{"compound": "La₃Pd", "space_group": "#62", "system": "(100)-oriented surface, 7.2-Å-thick slab", "method": "r2SCAN", "average nearest-neighbor distance ⟨d_NN⟩ [angstrom]": 2.900, "geometric slab thickness excluding atomic radii [angstrom]": 6.456, "shortest interatomic distance [angstrom]": 2.782}
{"compound": "Ti₅Au₂Al", "space_group": "#139", "method": "PBEsol", "elastic modulus C33 [GPa]": 182.9, "elastic modulus C44 [GPa]": 92.22, "VRH Poisson's ratio": 0.303, "isotropic aggregate V_P [km/s]": 5.037, "polycrystalline shear wave velocity [km/s]": 2.675, "θ_D from the mean sound velocity [K]": 351.6}
{"compound": "Ru₂CuAl₃", "system": "(010)-oriented film, ~12 Å thick ({110} of the parent cubic lattice), outermost Ru replaced by Ir", "method": "HISS", "density of states within about 0.2 eV of the Fermi energy [states/eV per atom]": 0.251}
{"compound": "CoPd₂", "space_group": "#71", "system": "(001)-oriented surface, 4.0-Å-thick slab", "method": "PBEsol", "average nearest-neighbor distance ⟨d_NN⟩ [angstrom]": 2.569, "geometric slab thickness excluding atomic radii [angstrom]": 2.546, "shortest interatomic distance [angstrom]": 2.546}